DFT results

r2SCAN+rVV10 run on KTlBaPt2Ir4B7N7Te12 (space group #143) finished: density = 6.99 g/cm³, E_coh per atom = 5.28 eV/atom
DFT (r2SCAN) run on Y2Ga2Sb (space group #166) finished: density = 5.98 g/cm³, E_compound − E_competing phases = 47 meV per atom, E_coh per atom = 4.27 eV/atom, electronic density of states at the Fermi level N(E_F) = 0.35 per eV per atom
DFT (r2SCAN) run on Si7C7H9 (space group #12) finished: density = 1.94 g/cm³, E_compound − E_competing phases = 103 meV per atom, E_coh per atom = 4.79 eV/atom
DFT (r2SCAN) run on Pt3Sn5Ge (space group #119) finished: density = 10.53 g/cm³, E_compound − E_competing phases = 36 meV per atom, E_coh per atom = 4.53 eV/atom, electronic density of states at the Fermi level N(E_F) = 0.29 per eV per atom